According to r²SCAN+rVV10, ZrO2:Tm (Pca2₁, 12.5% cation-site substitution, 3.12% of O sites vacant for charge balance) (stress-free, Zr28Tm4O62 SQS supercell, one configuration) has an average Bader charge of Tm of 2.21 e, an average Bader charge of Zr of 2.68 e and an average Bader charge of O of -1.35 e.